formula & case & functional & remark & C_Q(²H) [MHz] & η (EFG) \\
\hline
amorphous In-Ga-Zn oxide (In:Ga:Zn = 2:3:1) & H atom (of a hydroxyl; nearest O at 1.032 and 1.50 Å; its O has Ga at 1.87 Å (which has 4 O), In at 2.26 Å (5 O), In at 2.45 Å (5 O)) at interstitial H (charge -1; as a hydroxyl; nearest metals Ga at 2.3 Å, Ga at 2.4 Å, In at 2.7 Å, In at 2.8 Å and In at 3.0 Å) & r2SCAN & such values missed their lab check, which had only other elements; a learned potential made the glass; metals trap two of the electrons, and in HSE06 such forms are almost never as stable as charge +1; includes a lasting rearrangement of the glass & 0.129 & 0.07 \\
amorphous In-Zn-O with In:Zn = 5:1 & H atom (of a hydroxyl; nearest O at 0.969 and 2.11 Å; its O has Zn at 2.04 Å (which has 4 O), In at 2.25 Å (6 O), In at 2.37 Å (6 O)) at interstitial H (charge +1; as a hydroxyl; nearest metals Zn at 2.3 Å, Zn at 2.3 Å, In at 2.5 Å, In at 2.6 Å and In at 2.7 Å) & LAK on r2SCAN geometries & such values missed their lab check, which had only other elements; a learned potential made the glass & 0.288 & 0.05 \\
amorphous Ga-Zn-O with Ga:Zn = 5:1 & H atom (of a hydroxyl; nearest O at 0.988 and 2.84 Å; its O has Ga at 1.87 Å (which has 4 O), Ga at 1.91 Å (4 O); H at 1.53 Å) at two interstitial H from a split H2 (charge 0; as one H on metal and a hydroxyl; the metals nearest to either H are Ga at 1.6 Å, Ga at 2.4 Å, Ga at 2.5 Å, Zn at 2.8 Å and Ga at 3.0 Å) & HSE06 on r2SCAN geometries & such values missed their lab check, which had only other elements; a learned potential made the glass & 0.235 & 0.12 \\
amorphous InGaZnO_x (In/Ga/Zn molar ratio 5/1/6) & H atom (neighbours Zn at 1.71 Å (which has 3 O), Zn at 1.74 Å (3 O), Zn at 2.03 Å (3 O); nearest O at 2.66 and 2.83 Å) at an O vacancy holding two H (charge +2; as one H on metal and a hydroxyl; the missing O was bonded to 4 Zn; nearest metals Zn at 1.9 Å, Zn at 1.9 Å, Zn at 2.0 Å, Zn at 2.0 Å and Ga at 3.6 Å) & r2SCAN & such values missed their lab check, which had only other elements; a learned potential made the glass; the sign means little, as η is near 1 & 0.040 & 0.95 \\
InGaZnO$_4$ (amorphous, quench rate = 3 K/ps) & H atom (neighbours Zn at 1.74 Å (which has 4 O), In at 1.85 Å (4 O); nearest O at 2.42 and 2.50 Å) at an O vacancy with one H 2.4 Å away (charge -1; as H on metal; the missing O was bonded to 2 Ga and 1 Zn; the metals nearest to the vacant site are Zn at 1.4 Å, Ga at 1.4 Å, Ga at 2.0 Å, Zn at 3.4 Å and Zn at 3.7 Å) & LAK on r2SCAN geometries & such values missed their lab check, which had only other elements; a learned potential made the glass; it may ionize in a larger cell; metals trap two of the electrons, and in HSE06 such forms are almost never as stable as charge +1; the sign means little, as η is near 1 & 0.040 & 0.91 \\
amorphous In-Zn-O with In:Zn = 1:1 & H atom (neighbours In at 1.80 Å (which has 5 O); nearest O at 2.74 and 2.76 Å) at interstitial H (charge -1; as H on metal; nearest metals In at 1.8 Å, In at 2.7 Å, Zn at 2.9 Å, In at 2.9 Å and Zn at 3.5 Å) & LAK on r2SCAN geometries & such values missed their lab check, which had only other elements; a learned potential made the glass; the structure isn't a minimum in HSE06; usually not the lowest form at this charge & 0.051 & 0.02 \\
amorphous Ga-Zn oxide (Ga:Zn = 1:2) & H atom (neighbours Ga at 1.58 Å (which has 3 O), Zn at 1.89 Å (3 O); nearest O at 2.60 and 2.63 Å) at an O vacancy holding one H (charge -1; as H on metal; the missing O was bonded to 2 Ga and 1 Zn; nearest metals Zn at 1.8 Å, Ga at 1.9 Å, Ga at 2.1 Å, Zn at 2.7 Å and Ga at 3.4 Å) & HSE06 on r2SCAN geometries & such values missed their lab check, which had only other elements; a learned potential made the glass; metals trap two of the electrons, and in HSE06 such forms are almost never as stable as charge +1 & 0.077 & 0.20 \\
amorphous In$_2$O$_3$ & H atom (neighbours In at 1.84 Å (which has 4 O), In at 2.00 Å (5 O); nearest O at 2.50 and 2.50 Å) at interstitial H (charge -1; as H on metal; nearest metals In at 1.8 Å, In at 2.0 Å, In at 3.1 Å, In at 3.2 Å and In at 3.2 Å) & LAK on r2SCAN geometries & such values missed their lab check, which had only other elements; a learned potential made the glass; usually not the lowest form at this charge & 0.069 & 0.04 \\